DFT results

AlBN₂ (P4̄m2), biaxially strained by +2% in the (110) plane
functional: RPBE+D3
remark: doubtful
electron band mass: 0.41 m_0

MoW₃S₄Se₄ (Cm), biaxially strained by -0.8% in the (100) plane
functional: GFN1-xTB (tight binding)
remark: doubtful
electron band mass: 0.87 m_0

BN (Fmm2)
functional: DFT-LDA
electron band mass: 0.46 m_0

CaK₂C₂O₆ (R3̄m)
functional: GGA-PBEsol
electron band mass: 0.92 m_0

HfZrGe2O8 (I-4), +0.8% biaxial strain in the (001) plane
functional: revTPSS
electron band mass: 0.77 m_0

α-Al2O3 (R-3c), -3.6% biaxial strain in the (0001) plane, other dimensions held
functional: optB88-vdW
electron band mass: 0.41 m_0

SiGeO₄ (P6₃mc)
functional: GGA-PBE
electron band mass: 0.47 m_0

Cr₃KO₈ (C2/m), uniaxially strained by -1% along [001]
functional: GGA-PBE
electron band mass: 1.12 m_0

GeSi₇ (Pmm2), [100], [010] shear strain component = +3%
functional: r²SCAN
electron band mass: 0.27 m_0

NbTi₂YO₈ (I4̄)
functional: GGA-PBE
remark: doubtful
electron band mass: 1.54 m_0

LuLaMgO₄ (I4mm), external pressure of 3 GPa
functional: GGA-PBEsol
electron band mass: 0.53 m_0

LiBO2 (P21/c), -0.75% uniaxial strain along [001]
functional: GGA-PBEsol
electron band mass: 0.62 m_0

InSc₃YN₅ (Cm)
functional: GGA-PBE
electron band mass: 0.38 m_0

Ga₂InBN₄ (Cm)
functional: PBE+D3(BJ)
electron band mass: 0.19 m_0

GeSi4 (R3m), +2% biaxial strain in the (10-10) plane
functional: GFN1-xTB (tight binding)
remark: doubtful: the gap is so narrow that the bands may be inverted
electron band mass: 0.37 m_0

Zn₅CdO₆ (Cm), under biaxial strain of +2.4% in the (100) plane, other dimensions fixed
functional: GGA-PBE
electron band mass: 0.09 m_0

ZrBa₂Si₂O₈ (P4bm)
functional: TPSS
electron band mass: 0.49 m_0

Ga₂InAlO₆ (R3), using the ScInGa₂O₆ cell parameters
functional: GGA-PBEsol
electron band mass: 0.21 m_0

CsLuC2O6 (C2/c), +2% uniaxial strain along [100], other dimensions held
functional: GGA-PBE
electron band mass: 1.02 m_0

W₄S₃Se₄Te (Cm), uniaxially strained by -1.6% along [010]
functional: rev-vdW-DF2
remark: doubtful
electron band mass: 0.49 m_0

Zn₇MgO₈ (Cm), ε = +3% along [100], all other strain components zero
functional: GGA-PBEsol
electron band mass: 0.15 m_0

MgCdTe2 (R3m)
functional: DFT-LDA
electron band mass: 0.10 m_0

SnSiC₂ (P3m1)
functional: DFT-LDA
electron band mass: 0.38 m_0

AlGaInP₃ (Cm), external pressure of 2 GPa
functional: GGA-PBE
electron band mass: 0.36 m_0

Mo₃WS₈ (Pmm2)
functional: DFT-LDA
remark: doubtful
electron band mass: 0.69 m_0

Ga₈PAs₇ (Cm), [001], [010] shear strain component = +1.8%
functional: PBE+D3(BJ)
remark: doubtful: the gap is so narrow that the bands may be inverted
electron band mass: 0.02 m_0

TiSnPb₂O₆ (Pmm2)
functional: GGA-PBEsol
electron band mass: 0.65 m_0

Ti₂SnPb₃O₉ (P4mm)
functional: LDA+U
electron band mass: 0.81 m_0

HgAgPS₃ (Cc)
functional: mBJ
electron band mass: 0.56 m_0

GaAlS3 (Cm)
functional: WC
electron band mass: 0.59 m_0

CsMgF3 (Pm-3m)
functional: GGA-PBEsol
electron band mass: 0.43 m_0

niobium pentoxide (P2₁/m)
functional: optB88-vdW
remark: doubtful
electron band mass: 1.01 m_0
experiment: Nb2O5 (α): electron mass = 4 m_e (oxygen-deficient, n-type, Seebeck effect)